Simulation summary

We ran r²SCAN on ReIr (No. 187) and found that its σ_abs/V for a small spherical nanoparticle in water at λ = 400–700 nm is 5.9 μm²/μm³ and its σ_abs/V for a small spherical nanoparticle in water at λ = 700–1350 nm is 5.2 μm²/μm³.
We ran r²SCAN on PrNiIn4 (Cmcm) and found that its σ_abs/V for a small spherical nanoparticle in water at λ = 400–700 nm is 12 μm²/μm³ and its σ_abs/V for a small spherical nanoparticle in water at λ = 700–1350 nm is 4.4 μm²/μm³.